First-principles data

According to r²SCAN+rVV10//rev-vdW-DF2, the reaction CH2CHCHCH* + O* → CH2CHCCH* + OH* on Ru(10-15) (remark: the same calculation in rev-vdW-DF2 missed its lab check) has an activation barrier from the separately adsorbed reactants of 1.71 eV.
According to optB88-vdW//rev-vdW-DF2, the surface reaction CH₃OH(ads) + F(ads) → CH₃O(ads) + HF(ads) on Mo(110) bearing 7.1 preadsorbed F per nm² (lateral cell area: 1.12 nm²) (remark: the same calculation in rev-vdW-DF2 missed its lab check on clean surfaces' barriers; the layer rearranges into a higher form than its reference, and a lower one may exist) has an activation barrier from the separately adsorbed reactants of 0.49 eV and an energy of the transition state less that on the clean surface, both relative to the gas of 0.25 eV.